Calculated properties

formula & symmetry & case & functional & remark & result \\
\hline
Sc2Ge2S5 & P-3m1 & sheet, 2 layers & rev-vdW-DF2 & - & IP 6.19 eV \\
L10 PtCo & P4/mmm & (110)-oriented surface, 5.6 Å thick film & PBEsol & - & mean NN distance 2.588 Å; film thickness (nucleus to nucleus) 3.732 Å; minimum distance between any two atoms 2.567 Å \\
NiCo$_{2}$Si$_{6}$ & Immm & - & SevenNet-0 (machine-learned potential) & - & volume 13.0 Å3/atom \\
IrPdSi2 & Pmn21 & (100) surface, 3.5 Å film & PET-MAD-S 1.6 (machine-learned potential) & - & surface energy σ 1.50 J m⁻² \\
ZnMgBr$_{3}$Cl & P$\bar{1}$ & - & LDA & - & mixing enthalpy with respect to C2/m MgZnCl$_{4}$ and C2/m MgZnBr$_{4}$ 10.78 meV per atom \\
IrLaSi$_{3}$ & I4mm & (100)-oriented surface, 4.3 Å thick film & r2SCAN & doubtful: it includes the strain energy of another functional's geometry & surface energy σ 1.41 J m⁻² \\
HgNaH$_{3}$ & Pm$\bar{3}$m & - & PBE & - & volume 12.8 Å3/atom \\
AlCu$_{4}$ & R$\bar{3}$m & - & PBEsol & - & average DOS within approximately ±0.2 eV of the Fermi level 0.300 states/eV per atom \\
LiSi$_{2}$N$_{3}$ & - & (110) slab, thickness ≈ 9 Å, indices referred to the ordered cell, Ag substituted for the outermost Li & PBE0@PBE & - & calculated band gap E$_{g}$ 4.01 eV \\
As$_{2}$Te$_{3}$ & - & point defect Se$_{As}$ (6-fold site) in a sheet, sublattice concentration 1/12 & PET-OMat-S+D3(BJ) (machine-learned potential) & - & substitution energy E$_{sub}$ 0.71 eV \\
Janus SnSSe & P3m1 & sheet, 5 layers & r2SCAN+D3(BJ) & doubtful & IP 5.54 eV \\
InS & - & sheet & PBEsol & - & IP 6.40 eV \\
VTiSi$_{4}$ & P2/c & (001)-oriented surface, 8.7 Å thick film & LDA & - & WF 4.87 eV \\
SnAlSrH & P3m1 & - & HSE06 & - & calculated band gap E$_{g}$ 1.04 eV \\
InGa$_{2}$PAs$_{2}$ & I$\bar{4}$m2 & (100)-oriented surface, 8.1 Å thick film & r2SCAN+D3(BJ) & doubtful: it includes the strain energy of another functional's geometry & surface energy σ 0.81 J m⁻² \\
BiSbSeTe$_{2}$ & R3m & point defect Sb$_{Bi}^{0}$, biaxial ε$_{∥}$ = +2.4% on (0001), 35 atoms/cell & vdW-DF2 & - & calculated energy gap between occupied and unoccupied states 0.148 eV \\
Y$_{3}$Cs$_{3}$N$_{2}$ & P$\bar{6}$2m & - & PBE & - & average DOS within approximately ±0.4 eV of the Fermi level 0.958 states/eV per atom \\
Ag$_{3}$As & P6$_{3}$/mmc & (0001)-oriented surface, 9.6 Å thick film & PET-OMat-S (machine-learned potential) & - & surface energy σ 0.54 J m⁻² \\
SnZrS$_{4}$ & P2/m & isolated sheet, 1-layer slab & PBE+D3(BJ) & - & cleaving energy 0.35 J m⁻² \\
Zn$_{6}$STe$_{5}$ & P$\bar{4}$m2 & point defect Zn$_{i}^{0}$, supercell size: 24 atoms & HSE06 & - & calculated energy gap between occupied and unoccupied states 0.000 eV \\
V$_{2}$MgO$_{6}$ & C2/m & (010)-oriented surface, 3.5 Å thick film & PBE & - & surface energy σ 0.27 J m⁻² \\
AlRu & P4/mmm & point defect V$_{Ru}^{0}$, 32-atom supercell at -2.4% equibiaxial strain parallel to (001), Al-rich growth conditions & PBEsol & - & formation energy 0.36 eV \\
CdAuLi$_{2}$ & Fm$\bar{3}$m & - & r2SCAN+D4 & - & average DOS within approximately ±0.4 eV of the Fermi level 0.281 states/eV per atom \\
TiHfGe$_{2}$Si$_{2}$ & F222 & - & PBE & - & elastic-constant Debye temperature T$_{D}$ 461.3 K \\